Compound	Space group	Case	Functional	Remark	Result
Co	Fm-3m, #225	suspended (111)-oriented film, 0.8 nm in thickness,, 4 monolayers	PBEsol	a lower magnetic state may have been missed	largest atomic moment, m_max 1.70 Bohr magnetons; algebraically smallest magnetic moment on any atom (largest moment defined as positive) 1.63 Bohr magnetons; net total of the atom-resolved magnetic moments (4-atom cell) 6.66 Bohr magnetons
Rh	Fm-3m, #225	free-standing [110] nanowire (d = 0.81 nm), 10 atoms in one repeat length	PBEsol on rescaled r2SCAN geometries	functionals differ widely on its moments	largest atomic moment, m_max 0.46 Bohr magnetons; algebraically smallest magnetic moment on any atom (largest moment defined as positive) 0.22 Bohr magnetons; net total of the atom-resolved magnetic moments (10-atom cell) 3.38 Bohr magnetons